At the r²SCAN level, calcium iron oxide (CaFeO2) [#113] (temperature: 300) shows a four-phonon scattering rate of heat-carrying phonons normalized to their total rate at 300 K (Boltzmann equation, r2SCAN functional) of 8.0 % and a MFP below which phonons contribute 50% of κ_lat at 300 K (r²SCAN, BTE) of 19.0 nm. According to Boltzmann equation in r²SCAN, barium lanthanum gallium oxide (BaLaGa3O7) [#35] has a r2SCAN BTE coherent share of κ_lat at 300 K of 26.17 %, a κL anisotropy (max/min) at 300 K from the r²SCAN phonon BTE of 1.17, a lowest directional κL at 300 K (r2SCAN, phonon BTE) of 1.68 W m-1 K-1, a mean relative spectral width of the phonon modes at 300 K from Boltzmann transport theory at the r²SCAN level of 3.75 % and an average lattice thermal conductivity at 300 K from the Boltzmann transport equation with r2SCAN of 1.83 W m-1 K-1.